[DFT-PBEsol] Co3Al2B2 (Cmmm), (100) surface, 7.3 Å film: average nearest-neighbor distance ⟨dNN⟩ = 2.078 Å, minimum atomic pair distance r_min = 1.774 Å
[DD-RSH-CAM] Ag2BeI4 (I-42m), Br_{I} defect, Br doping level: 5%: theoretical maximum bandgap in the neighbourhood of the Fermi energy = 4.651 eV, theoretical E_LUMO − E_HOMO = 4.651 eV